DFT results

the gas-phase dissociative ionization e⁻ + ZnEt2(OMe2) → ZnEt2 + Me2O⁺ + 2 e⁻ was studied in B2GP-PLYP-D3(BJ)//ωB97X-D3(BJ) (remark: not checked against measurements), where its thermochemical threshold energy at 0 K equals 10.11 eV.
Within PBE0-D3(BJ)//ωB97X-D3(BJ), the AlI⁻ + Cl dissociation channel of electron attachment to an isolated AlClI molecule (remark: not checked against measurements) is found to have a thermochemical threshold energy at 0 K of 2.60 eV.
the gas-phase dissociative electron attachment e⁻ + SeCl(OMe) → SeCl + OCH3⁻ was studied in r²SCAN-D4//ωB97X-D3(BJ) (remark: not checked against measurements), where its thermochemical threshold energy at 0 K equals 0.78 eV.
Within r²SCAN-D4//ωB97X-D3(BJ), the gas-phase dissociative electron attachment e⁻ + HfCl4(OH2) → HfCl3(OH2) + Cl⁻ (remark: not checked against measurements) is found to have a thermochemical threshold energy at 0 K of 1.58 eV.